Simulation summary

r2SCAN meta-GGA predicts that Sb diffusion along the coincidence interface of Ru(0001) with Ti-terminated TiN(111) (matched at 16:13 surface cells, rotated by 13.9°, TiN strained by 0.3% and 0.3%) (remark: this method missed its lab check; an idealized interface) has a relative energy of substitutional Sb, referenced to the most stable Sb state there of 0.00 eV and an energy of the Sb_Ru–v_Ru pair above the most favourable Sb configuration there of 1.31 eV.